Calculated properties

crystal	system	theory	remark	hafnium-177 hyperfine interaction tensor eigenvalue closest to zero [MHz]	¹⁷⁷Hf principal hyperfine coupling constant (middle by magnitude) [MHz]	¹⁷⁷Hf A-tensor eigenvalue of largest magnitude [MHz]
monoclinic HfO2	defect pair of La on the Hf site and Sn on the Hf site (La_{Hf}–Sn_{Hf}), charge 0, spin 1/2, about C1 symmetry, nucleus: Hf with 7 O at 2.02 to 2.30 Å, 2.16 Å from the atom with the most spin	HSE06	the isotropic part lacks core polarization	-6.73	-9.82	-10.3